Relaxed structures from a DFT study of interstitial N at the C core of the Frank partial of vacancy type in SiC (P63mc)

They can include metastable forms and reference structures, such as a clean host or a free molecule. Learned potentials proposed many of the starting structures, and made any amorphous part.

The defect in the dipole's cell (C360NSi360, charge -1), relaxed in r2SCAN:
721
Lattice="15.9459 -19.0004 0.0069 16.0182 19.0004 0.1043 0 0 12.3107" pbc="T T T"
C 14.2 -6.489 0.042
C 10.734 -3.745 0.034
C 19.483 -6.546 0.058
Si 15.988 -5.929 0.055
Si 21.239 -5.858 0.063
C 16.038 -4.061 0.079
C 21.256 -3.999 0.075
Si 17.806 -3.435 0.08
Si 12.578 -3.343 0.07
C 17.884 -1.566 0.1
C 12.768 -1.519 0.108
Si 16.153 -0.937 0.112
Si 21.358 -0.899 0.093
C 16.128 0.928 0.131
C 21.245 0.918 0.124
Si 19.534 1.542 0.117
C 9.024 2.95 0.071
C 14.297 3.41 0.127
C 19.492 3.418 0.105
Si 10.766 3.793 0.117
Si 21.261 3.965 0.098
Si 16.042 4.055 0.113
C 10.702 5.632 0.095
Si 7.115 5.763 0.056
C 21.281 5.84 0.089
C 16.014 5.93 0.098
Si 12.472 6.391 0.098
Si 17.779 6.564 0.092
C 7.128 7.663 0.059
C 12.473 8.263 0.086
Si 10.664 8.693 0.078
Si 15.996 9.077 0.082
C 10.665 10.569 0.066
Si 11.074 -0.898 0.188
C 11.131 0.899 0.222
Si 9.373 1.172 0.2
Si 14.406 1.549 0.154
Si 6.237 0.316 1.217
Si 4.434 -2.333 1.444
C 4.446 -0.364 1.374
C 16.778 -16.754 1.495
C 18.617 -14.199 1.53
C 13.239 -14.035 1.523
Si 15.03 -13.488 1.529
C 15.047 -11.569 1.549
C 9.735 -11.1 1.531
Si 13.288 -10.824 1.545
C 7.948 -8.392 1.513
Si 11.519 -8.155 1.545
C 6.176 -5.668 1.494
Si 7.987 -5.219 1.486
C 8.045 -3.256 1.459
C 2.614 -2.911 1.47
Si 0.769 0.322 1.46
C 6.315 2.312 1.488
Si 2.649 2.88 1.487
Si 20.4 -13.509 1.551
C 20.403 -11.584 1.573
Si 18.607 -10.992 1.563
C 18.6 -9.095 1.577
C 13.27 -8.931 1.557
C 23.926 -8.742 1.601
Si 16.832 -8.455 1.574
Si 22.12 -8.298 1.592
C 16.848 -6.568 1.592
C 22.119 -6.435 1.601
C 11.525 -6.272 1.559
Si 18.615 -5.933 1.599
Si 13.345 -5.836 1.584
Si 23.867 -5.7 1.604
C 18.651 -4.065 1.616
C 13.405 -3.984 1.618
C 23.845 -3.887 1.607
Si 15.196 -3.419 1.623
Si 20.405 -3.398 1.616
Si 9.922 -3.071 1.592
Si 25.489 -2.952 1.606
C 29.109 -2.934 1.6
C 20.495 -1.545 1.631
Si 24.223 -1.067 1.602
Si 18.743 -0.933 1.64
C 30.893 -0.308 1.587
C 25.293 0.466 1.576
Si 27.186 0.527 1.593
C 27.375 2.523 1.609
Si 29.184 3.024 1.611
Si 8.054 3.329 1.615
C 22.1 3.349 1.637
Si 23.887 3.781 1.614
Si 18.651 4.047 1.644
C 8.027 5.23 1.606
C 23.938 5.641 1.618
C 13.376 5.846 1.641
C 18.644 5.928 1.633
Si 25.757 5.994 1.626
Si 9.783 6.115 1.63
Si 15.135 6.538 1.636
Si 20.425 6.492 1.627
C 9.799 7.992 1.619
Si 7.983 8.386 1.601
C 15.126 8.423 1.623
C 20.42 8.382 1.62
Si 23.997 8.711 1.622
Si 13.335 8.95 1.622
Si 18.659 9.065 1.618
C 13.32 10.846 1.61
C 18.639 10.965 1.607
Si 11.51 11.31 1.605
Si 22.21 11.407 1.611
Si 16.856 11.626 1.609
C 11.495 13.22 1.6
C 16.835 13.549 1.598
Si 13.213 14.094 1.599
Si 18.628 14.159 1.593
Si 14.963 16.754 1.587
C 15.298 -1.557 1.655
N 10.405 -1.44 1.682
Si 13.579 -0.924 1.679
C 13.582 0.923 1.708
C 18.682 0.927 1.657
Si 22.198 1.48 1.67
Si 16.962 1.559 1.667
C 11.681 3.331 1.676
C 16.896 3.438 1.653
Si 13.423 3.996 1.663
C 8.77 0.593 1.808
Si 11.86 1.52 1.752
C 7.914 -0.128 2.367
C 6.853 -0.709 2.915
C 14.043 -16.692 3.041
Si 15.864 -16.099 3.041
C 8.836 -5.957 3.038
Si 5.278 -4.999 3.028
C 5.281 -3.08 3.002
Si 7.097 -2.652 2.988
C 1.696 -0.331 2.99
Si 3.514 0.305 2.96
C 3.569 2.235 3.021
Si 5.373 2.925 3.038
C 15.916 -14.172 3.064
Si 17.709 -13.554 3.073
Si 12.383 -13.3 3.065
C 17.72 -11.636 3.097
C 12.39 -11.382 3.08
Si 15.943 -10.969 3.092
Si 21.264 -10.877 3.12
Si 10.639 -10.577 3.073
C 15.939 -9.073 3.107
C 21.254 -8.994 3.126
C 10.604 -8.68 3.08
Si 14.181 -8.368 3.102
Si 19.475 -8.43 3.121
Si 24.8 -8.03 3.142
Si 8.849 -7.862 3.052
C 14.2 -6.489 3.121
C 19.484 -6.546 3.136
C 24.802 -6.165 3.142
Si 15.988 -5.93 3.133
Si 21.24 -5.858 3.141
Si 10.67 -5.597 3.108
Si 26.519 -5.25 3.145
Si 22.996 -3.304 3.146
C 26.492 -3.328 3.144
Si 28.156 -2.323 3.139
C 23.157 -1.419 3.146
C 28.078 -0.272 3.132
Si 29.952 0.352 3.131
Si 24.455 1.261 3.107
C 24.713 3.1 3.147
C 5.378 4.878 3.084
Si 7.112 5.759 3.137
C 7.128 7.66 3.137
C 10.664 10.568 3.145
C 21.303 10.84 3.148
C 15.973 10.977 3.15
Si 14.174 11.555 3.148
Si 19.528 11.563 3.148
C 14.144 13.493 3.14
C 19.504 13.475 3.135
Si 15.921 14.182 3.137
C 15.895 16.111 3.126
Si 17.708 16.741 3.113
C 16.037 -4.061 3.158
C 21.257 -3.999 3.152
C 10.721 -3.741 3.161
Si 17.805 -3.435 3.159
Si 12.566 -3.342 3.168
C 17.882 -1.566 3.18
C 12.726 -1.515 3.24
Si 11.01 -0.911 3.226
Si 16.15 -0.936 3.196
Si 21.359 -0.899 3.171
C 16.125 0.928 3.211
C 21.245 0.919 3.202
Si 14.401 1.548 3.237
Si 19.534 1.543 3.195
C 9.01 2.958 3.214
Si 26.543 3.317 3.151
C 14.296 3.409 3.205
C 19.492 3.418 3.182
Si 10.756 3.789 3.211
Si 21.261 3.965 3.175
Si 16.041 4.055 3.192
C 26.61 5.25 3.163
C 10.698 5.63 3.178
C 21.281 5.839 3.167
C 16.013 5.929 3.176
Si 23.081 6.314 3.159
Si 12.469 6.389 3.177
Si 17.779 6.564 3.171
C 23.079 8.197 3.16
C 12.472 8.262 3.164
C 17.77 8.458 3.161
Si 10.663 8.692 3.158
Si 21.325 8.942 3.157
Si 15.995 9.075 3.161
C 11.052 0.883 3.298
Si 9.284 1.166 3.506
Si 6.152 0.241 4.445
C 7.981 -3.354 4.528
Si 4.411 -2.34 4.537
C 4.383 -0.375 4.504
Si 0.764 0.321 4.545
C 16.776 -16.755 4.575
C 18.615 -14.199 4.609
C 13.239 -14.036 4.601
Si 15.03 -13.488 4.607
Si 20.399 -13.51 4.631
C 15.047 -11.569 4.627
C 9.735 -11.101 4.609
Si 18.607 -10.992 4.641
Si 13.289 -10.825 4.622
C 13.271 -8.932 4.635
C 7.946 -8.394 4.592
Si 11.518 -8.158 4.626
C 11.527 -6.276 4.643
C 6.155 -5.694 4.572
Si 7.964 -5.261 4.567
C 2.6 -2.92 4.553
C 6.313 2.28 4.564
Si 2.645 2.88 4.571
C 20.402 -11.584 4.652
C 18.6 -9.095 4.655
C 23.926 -8.743 4.679
Si 16.832 -8.455 4.651
Si 22.12 -8.298 4.67
C 16.848 -6.568 4.67
C 22.12 -6.436 4.679
Si 18.616 -5.933 4.677
Si 13.348 -5.838 4.664
Si 23.868 -5.7 4.681
C 18.652 -4.065 4.694
C 13.408 -3.988 4.7
C 23.846 -3.887 4.684
Si 15.196 -3.42 4.703
Si 20.405 -3.398 4.694
Si 9.809 -3.033 4.674
Si 25.49 -2.953 4.684
C 29.108 -2.935 4.679
C 15.294 -1.557 4.738
C 20.495 -1.545 4.709
Si 24.224 -1.067 4.679
Si 18.743 -0.933 4.718
C 30.89 -0.309 4.667
C 25.293 0.466 4.654
Si 27.186 0.526 4.671
C 18.681 0.927 4.734
Si 22.2 1.48 4.747
Si 16.961 1.56 4.745
C 27.375 2.523 4.687
Si 29.184 3.024 4.689
Si 8.022 3.34 4.718
C 11.682 3.308 4.749
C 22.101 3.349 4.714
C 16.896 3.438 4.731
Si 23.887 3.781 4.691
Si 13.419 3.988 4.741
Si 18.652 4.048 4.721
C 8.015 5.238 4.695
C 23.938 5.641 4.696
C 13.373 5.84 4.718
C 18.644 5.928 4.711
Si 25.757 5.994 4.703
Si 9.778 6.111 4.712
Si 15.132 6.535 4.714
Si 20.425 6.492 4.705
C 9.798 7.988 4.699
Si 7.982 8.384 4.68
C 15.124 8.421 4.702
C 20.42 8.382 4.698
Si 23.996 8.709 4.701
Si 13.333 8.947 4.701
Si 18.659 9.064 4.7
C 13.319 10.844 4.689
C 18.639 10.964 4.691
Si 11.51 11.309 4.684
Si 22.199 11.395 4.691
Si 16.855 11.624 4.688
C 11.494 13.22 4.678
C 16.831 13.545 4.679
Si 13.212 14.093 4.678
Si 18.622 14.153 4.672
Si 14.961 16.753 4.667
C 9.935 -1.187 4.797
Si 13.574 -0.922 4.767
C 13.572 0.921 4.785
Si 11.841 1.49 4.835
C 8.756 -0.068 5.064
C 7.272 -0.548 5.686
Si 7.167 -2.521 6.011
C 14.043 -16.692 6.12
Si 15.863 -16.099 6.121
C 15.915 -14.172 6.142
Si 12.383 -13.3 6.143
Si 8.85 -7.864 6.132
C 8.835 -5.961 6.115
Si 5.306 -4.964 6.104
C 5.334 -3.009 6.074
C 1.684 -0.33 6.081
Si 3.499 0.301 6.057
C 3.567 2.236 6.103
Si 5.378 2.92 6.122
Si 17.708 -13.553 6.151
C 17.719 -11.635 6.174
C 12.389 -11.383 6.158
Si 15.943 -10.969 6.17
Si 21.263 -10.876 6.199
Si 10.639 -10.578 6.151
C 15.939 -9.074 6.185
C 21.253 -8.993 6.204
C 10.603 -8.682 6.158
Si 14.182 -8.368 6.18
Si 19.475 -8.43 6.199
Si 24.8 -8.031 6.22
C 14.202 -6.49 6.199
C 19.485 -6.546 6.213
C 24.802 -6.165 6.22
Si 15.989 -5.93 6.211
Si 21.241 -5.858 6.218
Si 10.664 -5.58 6.175
Si 26.519 -5.25 6.223
C 16.039 -4.062 6.236
C 21.258 -4 6.229
C 10.706 -3.708 6.213
Si 17.806 -3.435 6.236
Si 12.555 -3.341 6.237
Si 22.996 -3.304 6.223
C 26.492 -3.328 6.222
Si 28.156 -2.323 6.218
C 23.158 -1.419 6.223
Si 21.361 -0.899 6.248
C 28.077 -0.272 6.211
Si 29.951 0.352 6.211
Si 24.456 1.261 6.184
C 24.713 3.1 6.225
Si 26.543 3.317 6.229
C 5.376 4.876 6.162
C 26.609 5.25 6.241
Si 7.108 5.764 6.221
C 21.281 5.84 6.245
Si 23.082 6.314 6.237
Si 17.779 6.564 6.249
C 7.126 7.664 6.218
C 23.079 8.197 6.239
C 12.469 8.255 6.241
C 17.769 8.458 6.24
Si 10.663 8.69 6.235
Si 21.324 8.94 6.238
Si 15.995 9.074 6.239
C 10.665 10.567 6.223
C 21.303 10.836 6.231
C 15.973 10.977 6.23
Si 14.173 11.554 6.227
Si 19.537 11.574 6.226
C 14.144 13.492 6.219
C 19.523 13.498 6.213
Si 15.92 14.183 6.216
C 15.893 16.111 6.207
Si 17.705 16.743 6.197
C 17.881 -1.566 6.257
C 12.691 -1.514 6.3
Si 10.979 -0.882 6.335
Si 16.148 -0.935 6.272
C 16.121 0.93 6.286
C 21.247 0.919 6.278
Si 14.395 1.55 6.313
Si 19.537 1.543 6.271
C 8.981 2.861 6.26
C 14.296 3.409 6.282
C 19.494 3.419 6.259
Si 10.737 3.744 6.28
Si 21.262 3.966 6.253
Si 16.041 4.055 6.269
C 10.689 5.602 6.252
C 16.013 5.929 6.254
Si 12.463 6.378 6.254
C 11.033 0.908 6.396
Si 9.214 1.015 6.52
Si 6.336 0.251 7.412
C 4.48 -0.354 7.535
C 6.164 -5.68 7.647
Si 7.97 -5.234 7.634
C 7.997 -3.32 7.582
C 2.622 -2.904 7.627
Si 4.446 -2.308 7.604
Si 0.764 0.322 7.627
C 6.34 2.293 7.643
Si 2.648 2.883 7.649
C 16.777 -16.753 7.655
C 18.614 -14.197 7.688
C 13.238 -14.035 7.678
Si 15.029 -13.487 7.685
Si 20.398 -13.51 7.708
C 15.046 -11.568 7.705
C 20.401 -11.584 7.729
C 9.734 -11.102 7.687
Si 18.607 -10.992 7.719
Si 13.287 -10.824 7.7
C 18.601 -9.095 7.733
C 13.269 -8.93 7.712
Si 16.833 -8.456 7.729
C 7.946 -8.392 7.67
Si 22.12 -8.298 7.747
Si 11.516 -8.152 7.7
C 16.85 -6.569 7.746
C 11.523 -6.265 7.713
Si 13.346 -5.835 7.738
C 30.889 -0.307 7.748
C 25.293 0.467 7.731
Si 27.185 0.527 7.749
Si 18.634 14.168 7.75
Si 14.962 16.755 7.746
C 23.927 -8.742 7.756
C 22.12 -6.435 7.756
Si 18.617 -5.934 7.754
Si 23.868 -5.7 7.759
C 18.654 -4.065 7.77
C 13.403 -3.985 7.771
C 23.846 -3.887 7.762
Si 15.193 -3.419 7.776
Si 20.407 -3.398 7.771
Si 9.82 -3.017 7.758
Si 25.489 -2.952 7.762
C 29.108 -2.934 7.758
C 15.282 -1.555 7.807
C 20.498 -1.545 7.785
Si 24.223 -1.067 7.757
Si 13.558 -0.918 7.834
Si 18.748 -0.933 7.792
C 18.685 0.928 7.809
Si 22.199 1.48 7.825
Si 16.966 1.561 7.817
C 27.375 2.523 7.765
Si 29.183 3.025 7.767
Si 8.033 3.316 7.775
C 11.68 3.316 7.827
C 22.1 3.349 7.792
C 16.899 3.439 7.806
Si 23.887 3.781 7.769
Si 13.417 3.99 7.816
Si 18.653 4.048 7.798
C 8.027 5.223 7.764
C 23.938 5.641 7.774
C 13.373 5.841 7.795
C 18.645 5.928 7.788
Si 25.757 5.994 7.781
Si 9.78 6.102 7.785
Si 15.132 6.536 7.791
Si 20.425 6.493 7.784
C 9.799 7.983 7.774
Si 7.984 8.386 7.756
C 15.124 8.422 7.78
C 20.42 8.383 7.778
Si 23.996 8.711 7.779
Si 13.332 8.945 7.778
Si 18.66 9.068 7.776
C 13.319 10.843 7.766
C 18.642 10.971 7.768
Si 11.51 11.309 7.761
Si 22.203 11.403 7.767
Si 16.858 11.629 7.765
C 11.495 13.22 7.756
C 16.84 13.552 7.755
Si 13.213 14.094 7.756
C 9.953 -1.182 7.925
C 13.566 0.925 7.859
Si 11.831 1.5 7.912
C 8.766 -0.077 8.177
C 7.287 -0.561 8.767
C 5.346 -3.002 9.149
Si 7.18 -2.515 9.077
C 1.715 -0.324 9.147
Si 3.555 0.31 9.107
C 14.042 -16.691 9.198
Si 15.863 -16.097 9.197
C 15.914 -14.171 9.22
Si 17.707 -13.552 9.229
Si 12.383 -13.299 9.22
C 12.389 -11.382 9.236
Si 15.943 -10.968 9.247
Si 10.638 -10.576 9.227
C 10.602 -8.68 9.232
Si 8.85 -7.856 9.208
C 8.835 -5.949 9.189
Si 5.312 -4.954 9.18
C 3.583 2.242 9.176
Si 5.395 2.921 9.192
C 5.381 4.88 9.236
C 17.719 -11.634 9.252
Si 21.263 -10.875 9.274
C 15.939 -9.074 9.262
C 21.253 -8.992 9.281
Si 14.182 -8.368 9.255
Si 19.475 -8.429 9.276
Si 24.8 -8.03 9.297
C 14.203 -6.491 9.273
C 19.484 -6.546 9.291
C 24.802 -6.165 9.298
Si 15.99 -5.931 9.286
Si 21.24 -5.858 9.296
Si 10.667 -5.576 9.251
Si 26.519 -5.25 9.301
C 16.041 -4.062 9.308
C 21.257 -3.999 9.308
C 10.714 -3.706 9.292
Si 17.808 -3.435 9.311
Si 12.56 -3.339 9.313
Si 22.996 -3.304 9.301
C 26.492 -3.328 9.3
Si 28.155 -2.322 9.296
C 17.887 -1.566 9.327
C 23.157 -1.419 9.301
Si 16.157 -0.935 9.338
Si 21.36 -0.899 9.326
C 28.076 -0.271 9.289
Si 29.949 0.353 9.288
Si 24.455 1.261 9.261
Si 19.535 1.543 9.349
C 8.99 2.87 9.332
C 24.713 3.1 9.303
Si 26.542 3.317 9.307
C 19.493 3.418 9.337
Si 21.262 3.966 9.331
Si 16.043 4.057 9.344
C 26.609 5.25 9.319
C 10.692 5.606 9.33
Si 7.112 5.765 9.287
C 21.281 5.84 9.323
C 16.015 5.931 9.331
Si 23.081 6.315 9.315
Si 12.465 6.38 9.331
Si 17.78 6.566 9.326
C 7.127 7.664 9.29
C 23.08 8.198 9.317
C 12.47 8.256 9.319
C 17.771 8.461 9.317
Si 10.663 8.691 9.31
Si 21.325 8.944 9.315
Si 15.996 9.077 9.316
C 10.665 10.568 9.299
C 21.305 10.842 9.308
C 15.975 10.98 9.306
Si 14.175 11.556 9.303
Si 19.54 11.579 9.304
C 14.147 13.495 9.295
C 19.529 13.504 9.291
Si 15.926 14.187 9.293
C 15.903 16.116 9.283
Si 17.721 16.75 9.271
C 12.702 -1.512 9.378
Si 10.992 -0.876 9.44
C 16.131 0.93 9.356
C 21.246 0.918 9.357
Si 14.41 1.553 9.377
C 14.3 3.412 9.354
Si 10.744 3.751 9.358
C 11.049 0.915 9.485
Si 9.232 1.031 9.587
Si 6.353 0.247 10.477
C 4.494 -0.352 10.611
C 16.78 -16.752 10.728
C 7.948 -8.388 10.747
C 6.168 -5.675 10.725
Si 7.973 -5.227 10.712
C 8.003 -3.312 10.665
C 2.63 -2.902 10.705
Si 4.457 -2.306 10.679
Si 0.774 0.324 10.693
C 6.352 2.305 10.722
Si 2.651 2.883 10.719
C 18.617 -14.196 10.763
C 13.238 -14.035 10.756
Si 15.03 -13.487 10.762
Si 20.4 -13.507 10.781
C 15.046 -11.568 10.782
C 20.402 -11.582 10.805
C 9.735 -11.099 10.764
Si 18.607 -10.991 10.796
Si 13.288 -10.824 10.777
C 18.6 -9.094 10.81
C 13.271 -8.931 10.789
C 23.926 -8.742 10.834
Si 16.832 -8.455 10.806
Si 22.12 -8.298 10.825
Si 11.519 -8.157 10.774
C 16.848 -6.568 10.824
C 22.12 -6.435 10.834
C 11.529 -6.277 10.783
Si 18.615 -5.933 10.832
Si 13.349 -5.839 10.812
Si 23.867 -5.7 10.837
C 18.651 -4.064 10.848
C 13.414 -3.99 10.841
C 23.845 -3.887 10.84
Si 15.201 -3.42 10.849
Si 20.405 -3.398 10.849
Si 9.826 -3.019 10.839
Si 25.489 -2.952 10.84
C 29.11 -2.933 10.834
Si 24.223 -1.067 10.835
C 30.895 -0.306 10.82
C 25.292 0.467 10.809
Si 27.185 0.527 10.826
C 27.375 2.523 10.843
Si 29.183 3.025 10.844
Si 8.04 3.35 10.833
Si 23.887 3.781 10.847
C 8.024 5.243 10.833
C 9.799 7.991 10.85
Si 7.983 8.386 10.832
C 13.32 10.845 10.843
C 18.644 10.973 10.844
Si 11.511 11.31 10.838
Si 22.205 11.408 10.844
Si 16.86 11.631 10.843
C 11.495 13.221 10.833
C 16.843 13.554 10.833
Si 13.214 14.095 10.832
Si 18.638 14.17 10.827
Si 14.965 16.756 10.821
C 15.313 -1.558 10.873
C 20.495 -1.545 10.863
Si 13.601 -0.918 10.893
Si 18.744 -0.934 10.871
C 13.605 0.925 10.922
C 18.682 0.927 10.888
Si 22.198 1.48 10.903
Si 16.962 1.56 10.896
C 11.694 3.322 10.905
C 22.1 3.349 10.87
C 16.896 3.438 10.885
Si 13.428 3.995 10.892
Si 18.652 4.048 10.876
C 23.938 5.641 10.852
C 13.378 5.845 10.872
C 18.645 5.928 10.865
Si 25.757 5.995 10.859
Si 9.782 6.114 10.859
Si 15.135 6.538 10.868
Si 20.425 6.494 10.861
C 15.125 8.424 10.856
C 20.421 8.385 10.855
Si 23.997 8.713 10.856
Si 13.334 8.949 10.854
Si 18.66 9.069 10.853
C 9.963 -1.179 11.038
Si 11.886 1.507 10.972
C 8.775 -0.066 11.276
C 7.291 -0.541 11.872
C 5.355 -2.999 12.231
Si 7.193 -2.501 12.165
C 1.706 -0.326 12.219
Si 3.533 0.308 12.169
C 3.577 2.24 12.249
C 14.044 -16.692 12.274
Si 15.865 -16.098 12.273
C 15.916 -14.171 12.297
Si 17.709 -13.553 12.305
Si 12.383 -13.299 12.298
C 17.72 -11.635 12.33
C 12.389 -11.381 12.313
Si 15.943 -10.968 12.325
Si 10.639 -10.575 12.305
C 15.939 -9.073 12.34
C 10.604 -8.678 12.311
Si 14.181 -8.368 12.334
Si 8.849 -7.856 12.287
C 8.837 -5.947 12.268
Si 10.676 -5.597 12.318
Si 5.316 -4.952 12.258
Si 24.454 1.261 12.34
Si 5.383 2.935 12.259
C 5.38 4.884 12.313
Si 17.716 16.746 12.344
Si 21.264 -10.876 12.352
C 21.253 -8.993 12.359
Si 19.475 -8.429 12.354
Si 24.8 -8.03 12.375
C 24.801 -6.165 12.376
Si 26.519 -5.25 12.378
Si 22.995 -3.304 12.379
C 26.492 -3.328 12.378
Si 28.156 -2.323 12.372
C 23.156 -1.419 12.379
C 28.078 -0.271 12.365
Si 29.953 0.353 12.363
C 24.713 3.1 12.38
Si 26.542 3.317 12.384
C 26.609 5.251 12.396
Si 23.081 6.315 12.392
C 23.08 8.199 12.393
C 17.77 8.459 12.392
Si 21.326 8.945 12.392
C 21.307 10.844 12.385
C 15.974 10.98 12.382
Si 14.174 11.557 12.38
Si 19.541 11.578 12.382
C 14.146 13.495 12.372
C 19.532 13.504 12.37
Si 15.923 14.186 12.368
C 15.9 16.115 12.358
